Calculated properties

compound & space group & case & theory & remark & net spin moment of the cell [μB] & largest spin moment on one atom [μB] \\
\hline
calcite-type GaBO$_{3}$ & - & neutral gallium vacancy (VGa), 40-atom cell & LDA & - & 3 & 0.337 \\
SrPbTi$_{2}$O$_{6}$ & P4mm & chlorine on the oxygen site (ClO) (4-fold site), 8.33% Cl & PBEsol & doubtful: the moment doesn't fit the electron count, so bands are partly filled on this k-mesh & 0.875 & 0.340 \\
CdCr$_{2}$Se$_{4}$ & I4$_{1}$/amd & gold on the cadmium site (AuCd), 1 in 4 & mBJ & doubtful: the moment doesn't fit the electron count, so bands are partly filled on this k-mesh & 23.18 & 2.871 \\
B20 CoSi & P2$_{1}$3 & neutral silicon vacancy (VSi), 32-atom cell & PBEsol & doubtful: the moment doesn't fit the electron count, so bands are partly filled on this k-mesh & 2.669 & 0.237 \\
BiSb$_{3}$SeTe$_{5}$ & Cm & neutral antimony vacancy (VSb) (site 3 of 3), 30-atom cell & HSE06 & doubtful & 0.493 & 0.050 \\
MnPS$_{3}$ & - & neutral manganese vacancy (VMn) in a sheet, 30-atom cell & HSE03 & not the ground state & 23 & 4.420 \\
ZrSe$_{2}$ & P$\bar{3}$m1 & antimony on the selenium site (SbSe), under +0.75% of biaxial strain in the (0001) plane, 1 in 18 & PBE+D3(BJ) & doubtful & 0.169 & 0.030 \\
2H ε-GaSe & - & germanium on the gallium site (GeGa) (site 1 of 2), 1 in 16 & r²SCAN+D3(BJ) & doubtful: the moment doesn't fit the electron count, so bands are partly filled on this k-mesh & 0.566 & 0.077 \\